Calculated properties

gallium(III) arsenide, Sc substituting for Ga, N_defect = 1E+20 cm-3, zero defect charge by HSE06 (partly with r2SCAN force constants) + T-matrix and Boltzmann transport (remark: the same calculation in r2SCAN missed its lab check; from a small supercell, whose images affect the defect strongly) => mean phonon-defect scattering rate from the mass change alone (0.5 THz) 0.0013 ns⁻¹, mean phonon-defect scattering rate from the mass change alone (1 THz) 0.024 ns⁻¹, mean phonon-defect scattering rate from the mass change alone (1.5 THz) 0.17 ns⁻¹, mean phonon-defect scattering rate from the mass change alone (2 THz) 1.2 ns⁻¹, mean phonon-defect scattering rate from the mass change alone (3 THz) 7.3 ns⁻¹, mean phonon-defect scattering rate from the mass change alone (4 THz) 1.2 ns⁻¹
ion-pair production in the gas phase (e + Si(CF3)Cl2 → Si(CF3)Cl⁺ + Cl⁻ + e) by PBE0-D3(BJ)//ωB97X-D3(BJ) (remark: not checked against measurements) => thermochemical threshold energy at 0 K 9.19 eV
beta-silicon nitride, Ir interstitial defect, net magnetization 2 μB (q = +1), 1 μB (q = 0) by HSE06 (remark: such values missed their lab check) => relaxation energy (charge +1, from the geometry of charge 0) 1.57 eV, Huang Rhys factor (charge +1, from the geometry of charge 0) 96, effective phonon energy (charge +1, along the +1/0 configuration coordinate) 14 meV, relaxation energy (charge 0, from the geometry of charge +1) 1.11 eV, Huang Rhys factor (charge 0, from the geometry of charge +1) 63, effective phonon energy (charge 0, along the +1/0 configuration coordinate) 15 meV
phenol adsorbed on a free monolayer of MoS2, associative (non-dissociative) adsorption at 0.72 nm⁻² by r2SCAN+rVV10 => shortest nonbonded distance from adsorbate C to surface S 3.42 Å
diamond-cubic Ge in Fd-3m, Cd on Ge's site, charge -2, no free-carrier scattering, 1e20 defects/cm³ by PBEsol (partly with r2SCAN force constants) + T-matrix and Boltzmann transport (remark: the same calculation in r2SCAN missed its lab check on dopants that give free carriers; the host's gap nearly or wholly closes in this functional; sensitive to a small gap between the defect's levels) => reduction of the lattice thermal conductivity at 300 K 39 %, added thermal resistivity at 300 K 13 m K/kW
indium gallium zinc oxide in R3m, Be substituting for In by DD-RSH-CAM (remark: the carriers may be the host's own; a charge may not be stable; a further charge may be stable; this method missed its lab check) => highest stable charge 3 e
Si-terminated hexagonal MoSi2(10-11) surface with a layer of adsorbed H atoms, slab area 1.07 × 10⁻¹⁴ cm² per cell by RPBE//rev-vdW-DF2 (remark: not checked against measurements) => mean formation energy per adsorbate (16.9 per nm², against H2(g)) -0.10 eV, mean formation energy per adsorbate (20.6 per nm², against H2(g)) 0.00 eV
MgPd5P in P4/mmm, single-crystalline, (001) top surface, in-plane current with I ⟂ [100], specularity parameter p = 0 at all surfaces by r2SCAN + a Boltzmann size-effect model (remark: not checked against measurements; its bulk resistivity comes from a calculation that missed its lab check) => thin-film resistivity at 295 K (5 nm thick) 23.8 μΩ cm, thin-film resistivity at 295 K (10 nm thick) 18.8 μΩ cm, thin-film resistivity at 295 K (20 nm thick) 15.8 μΩ cm